HSE06 gives tetragonal AlCo5 (space group P4/mmm, no. 123) a magnetic moment per atom of 1.43 μB per atom.

PBEsol gives cubic La2CaO4 (space group Fd-3m, no. 227) an elastic stiffness constant C44 of 40.14 GPa, a polycrystalline Poisson's ratio ν (Hill average) of 0.335, a vL (polycrystal) of 5.396 km/s, an isotropic aggregate VS of 2.687 km/s and an elastic-constant Debye temperature TD of 341.1 K.

PET-MAD-S 1.6 (machine-learned potential) gives cubic Pd6Zn2B (space group Fm-3m, no. 225) a lowest zone-center optical phonon frequency (negative if imaginary) of 26.49 1/cm.

r2SCAN gives cubic ordered Sr0.75Ca0.25Se (space group Pm-3m, no. 221) a calculated direct gap Eg,dir of 2.653 eV.